First-principles data

CeRbS3Zn [Cmcm, No. 63]
functional: r2SCAN+rVV10 shifted to the HSE06 gap
refractive index in the long-wavelength limit: 2.01
high-frequency relative permittivity: 4.03
589 nm refractive index: 2.06
long-wavelength refractive-index anisotropy: 0.105
refractive-index anisotropy at 589 nm: 0.119
V-number: 28

Ag2O11Ta4 [R-3c, No. 167]
functional: r²SCAN
bulk-to-shear modulus ratio: 4.05
P-wave velocity VP: 5.25 km/s
transverse elastic wave velocity vt: 2.27 km/s
average speed of sound: 2.56 km/s
Debye temperature (ΘD): 332 K
minimum phonon thermal conductivity: 1.0 W m⁻¹ K⁻¹

AsC2SbTa4 [P-6m2, No. 187]
functional: r²SCAN
average Bader volume per Ta atom: 12.9 Å^3
average Bader volume per C atom: 11.8 Å^3
average Bader volume per Sb atom: 24.2 Å^3
average Bader volume per As atom: 20.1 Å^3

BaMnCm2S5 [I4/mcm, No. 140]
functional: r²SCAN
splitting between the top valence band and the next same-spin band: 0.00 eV